Simulation summary

Task: estimate the DFT-r2SCAN result for LaNi2Sn in R-3m.
Answer: phonon-induced electrical resistivity parallel to the basal plane at 300 K 24.27 μΩ cm, phonon contribution to the c-axis resistivity at 300 K 87.12 μΩ cm, electron-phonon interaction constant lambda 0.586 and electronic MFP λ_e (T = 300 K) 4.249 nm

Task: estimate the DFT-HSE06 result for Ag4Li2InGa in P4/mmm.
Answer: N(E) within ~0.2 eV of E_F 0.253 states/eV per atom

Task: estimate the PET-MAD-S 1.6 (machine-learned potential) result for AgTlSiSe4 in I-4.
Answer: lowest ω_opt(Γ) (< 0 if imaginary) 40.39 1/cm

Task: estimate the DFT-r2SCAN result for ScSbTe in P4/nmm.
Answer: cell volume per atom 27.6 Å^3/atom

Task: estimate the DFT-PBEsol result for chalcopyrite ZnSnAs2.
Answer: formation energy -0.15 eV atom⁻¹
Experiment gives it a formation enthalpy of -58.6 kJ/mol.

Q: What does DFT-HSE06 give for ordered In0.75Al0.25Sb in Amm2?
A: The theoretical E_gap is 0.68 eV.

Task: estimate the MACE-MPA-0 (machine-learned potential) result for CsK2LiCl4 in Cmmm.
Answer: cell volume per atom 30.7 Å^3/atom

Task: estimate the AM05 result for NaLi2BrI2 in I4/mmm (under 1 GPa pressure) (remark: without LO-TO splitting).
Answer: ω_max(Γ) 183 1/cm